Computed values

Compound  System  Functional  Result
the transition state of the gas-phase protolysis Ir(OH)2F4 + H2O → Ir(OH)3F3 + HF  quartet path  ωB97X-D3(BJ)  imaginary-mode wavenumber (magnitude) 101 cm⁻¹; Σq_Hirshfeld (atoms of reactant 1) -0.08 e; Nα − Nβ on the first reactant fragment 2.95
transition state of the gas-phase abstraction Ni(acac)2 + NH2 → Ni(CH3C(O)CHC(CH2)O)(acac) + NH3  quartet path; acac: acetylacetonate  ωB97X-D3(BJ)  imaginary-mode wavenumber (magnitude) 1840 cm⁻¹; Σq_Hirshfeld (atoms of reactant 1) 0.05 e; Nα − Nβ on the first reactant fragment 2.43
activated complex in the gas-phase protolytic reaction between WH(O)₂Cl and H₂ that yields WH₂(O)₂ and HCl  singlet path  ωB97X-D3(BJ)  imaginary-mode wavenumber (magnitude) 492 cm⁻¹; d(W–H) of the additional bond between the reactants 2.14 Å; bond order (Mayer) of the additional W···H bonding interaction between the reactants 0.15; Σq_Hirshfeld (atoms of reactant 1) -0.05 e
gas-phase oxidative-addition TS for RhCl₃ + CH₃CH₂I → Rh(C₂H₅)Cl₃I  triplet path  ωB97X-D3(BJ)  imaginary-mode wavenumber (magnitude) 308 cm⁻¹; Σq_Hirshfeld (atoms of reactant 1) -0.30 e; Nα − Nβ on the first reactant fragment 1.79